BEEF-vdW on rescaled rev-vdW-DF2 geometries gives MoSi2(112) (tetragonal, Si termination) with S on one top-plane Si site (S shifts off the site during geometry optimization) (remark: the same calculation in rev-vdW-DF2 missed its lab check on pure metals) a substitution energy (S taken from gaseous H2S minus H2, Si returned to solid Si) of -0.59 eV and a segregation energy (from the like site 4.4 Å deep, negative if this site is favored) of -1.70 eV.